Within r²SCAN+rVV10, SnNaCsBr4 [P21/m, monoclinic] is found to have a mean Cs Bader volume of 39.0 Å^3, a mean Na Bader volume of 10.2 Å^3, a mean Sn Bader volume of 25.8 Å^3 and a mean Br Bader volume of 41.8 Å^3. SnIn7 [Fm-3m, cubic] was studied in DFT-r2SCAN, where its mean In Bader volume equals 26.0 Å^3 and its mean Sn Bader volume equals 28.6 Å^3.